- Hf2Ir5Ge (Pbam): r2SCAN colour CIELAB (L*) 77, colour CIELAB (a*) 0.00, colour CIELAB (b*) -1, colour CIELAB (C*) 1